First-principles data

Formula; Space group; System; Method; Approximate percentage of the projected density of states at EF on Ti atoms [%]; Approximate percentage of the projected density of states at EF on Si atoms [%]
TiSi2; Cmcm; vacancies created by randomly removing Si atoms, 3.0 defects per 100 lattice sites, i.e. 5% of the Si sublattice; r2SCAN on PBEsol geometries; 86; 14